Computed values

## IrK2Rb2O4 [C2/m]
r2SCAN results
asymptotic Curie temperature: -11 K

## Cs2CuAuF8 [Immm]
r²SCAN+U results
formation energy: -2.04 eV per atom

## ordered Rb0.5K0.5OsO4 [I-4m2]
r2SCAN results
Rb 4p PDOS per atom integrated over occupied states: 6.0
DOS-weighted average of E − E_VBM over occupied Rb 4p states: -10.77 eV
K 3p PDOS per atom integrated over occupied states: 6.0
DOS-weighted average of E − E_VBM over occupied K 3p states: -13.60 eV
Os 5d PDOS per atom integrated over occupied states: 4.8
DOS-weighted average of E − E_VBM over occupied Os 5d states: -7.54 eV

## Au6Ag2Pt [C2/m]
r2SCAN results
nearest-neighbour Au–Au distance: 2.86 Å
nearest-neighbour Ag–Ag distance: 2.87 Å
minimum platinum–gold bond distance d_min: 2.87 Å

## Zn4Ag3PdSr2 [P-4m2]
r2SCAN results
ε2 at 3 eV excluding the intraband (Drude) term: 4.3
ε2 at 5 eV excluding the intraband (Drude) term: 2.8

## RuLi3H7 [P42/mnm]
r2SCAN results
me*: 0.69 mₑ

## ZnCuZr [Immm]
r2SCAN results
minimum copper–zinc bond distance d_min: 2.53 Å
nearest-neighbour Zr–Zr distance: 2.80 Å

## AlFeCsH6 [P312]
r2SCAN results
magnitude of the H quadrupole coupling constant: 0.061 MHz
highest zero-field quadrupole resonance frequency of the H nuclei: 0.059 MHz

## U6Co12Ge4C [Im-3m]
r2SCAN results
PDOS(EF) of uranium 6d orbitals per eV per atom of U: 0.62
PDOS(EF) of uranium 5f orbitals per eV per atom of U: 1.74
PDOS(EF) of cobalt 3d orbitals per eV per atom of Co: 0.60
PDOS(EF) of germanium 4s orbitals per eV per atom of Ge: 0.026
PDOS(EF) of germanium 4p orbitals per eV per atom of Ge: 0.38
PDOS(EF) of carbon 2p orbitals per eV per atom of C: 0.15

## RhW4Ta5 [P4/mmm]
r2SCAN results
density of states at the Fermi level: 0.53 per eV per atom

## V6MoRu [P4/mmm]
r2SCAN results
minimum vanadium–ruthenium bond distance d_min: 2.59 Å
nearest-neighbour V–V distance: 2.59 Å
minimum vanadium–molybdenum bond distance d_min: 2.60 Å

## GaCu3 [P63/mmc]
r2SCAN results
wavelength of the reflectance dip: 500 nm
reflectance at the local minimum of the reflection spectrum: 40 %

## IrRhBiO6 [P42nm]
r2SCAN results
free-carrier plasma frequency: 1.59 eV
vF,rms: 1.81 ×10⁵ m/s
ρλ: 45.3 ×10⁻¹⁶ Ω m²
smallest intraband plasma frequency: 1.03 eV
maximum Drude plasma frequency: 1.81 eV
resistivity scaling figure of merit ρλ for the best axis: 36.6 ×10⁻¹⁶ Ω m²

## HfPbSi2O7 [C2]
r²SCAN shifted to the HSE06 gap with spin–orbit coupling results
direct-transition absorption onset at α = 1 × 10⁴ cm⁻¹: 4.62 eV
calculated energy difference ΔE (absorption onset minus band gap): 0.03 eV
direct-transition absorption onset at α = 10 × 10⁴ cm⁻¹: 5.14 eV
direct absorption coefficient at 589 nm: 0.00 per μm
ideal solar conversion efficiency of a 0.5 micron thick PV cell without phonon-assisted absorption: 0.0 %

## GaMgCe [P-62m]
r2SCAN results
minimum magnesium–gallium bond distance d_min: 2.90 Å
minimum cerium–gallium bond distance d_min: 3.17 Å

## Al9MnMg [P63/mmc]
r2SCAN results
volume per atom: 17.5 Å^3/atom